Simulation summary

GGA-PBEsol predicts that the HfIr<sub>3</sub> (111) surface (Pm-3m) (9.1 Å film) has a density of states within about 0.2 eV of the Fermi energy of 1.073 states/eV per atom.

r²SCAN+rVV10 predicts that Ir2P (Fm-3m) has a density of states within about 0.2 eV of the Fermi energy of 0.273 states/eV per atom and an average Fermi velocity of 10.83 10⁵ m/s.

LDA predicts that Hf<sub>4</sub>CN (Cmmm) has a density of states within about 0.2 eV of the Fermi energy of 0.495 states/eV per atom.

PBE+D3(BJ) predicts that a 2D form of niobium(IV) sulfide (P-3m1) (3 layers) has a density of states within about 0.2 eV of the Fermi energy of 0.557 states/eV per atom.

GGA-PBEsol gives HfTiSi<sub>2</sub> (P2<sub>1</sub>/m) a density of states within about 0.2 eV of the Fermi energy of 0.272 states/eV per atom.

rev-vdW-DF2 predicts that orthorhombic iridium monosilicide has a density of states within about 0.2 eV of the Fermi energy of 0.406 states/eV per atom.

GGA-PBE gives the CeAsS (100) surface (P4/nmm) (3.9 Å film) (remark: doubtful) a density of states within about 0.2 eV of the Fermi energy of 2.478 states/eV per atom.

r²SCAN+SOC gives the D019 Mg<sub>3</sub>Sn (0001) surface (7.7 Å film) (remark: doubtful) a density of states within about 0.2 eV of the Fermi energy of 0.562 states/eV per atom.

GGA-PBE gives the (11-20) surface of HfZrN2 (P-6m2) (9.4 Å film) a density of states within about 0.2 eV of the Fermi energy of 0.510 states/eV per atom.

BLYP gives TiSnS<sub>2</sub>Se<sub>2</sub> (Pm) a density of states within about 0.2 eV of the Fermi energy of 0.246 states/eV per atom.

PBE+rVV10L gives the A15 elemental tantalum (001) surface (5.9 Å film) a density of states within about 0.2 eV of the Fermi energy of 1.804 states/eV per atom.

r²SCAN gives the (100) surface of NiAl (C2/m) (10.7 Å film) a density of states within about 0.2 eV of the Fermi energy of 0.564 states/eV per atom.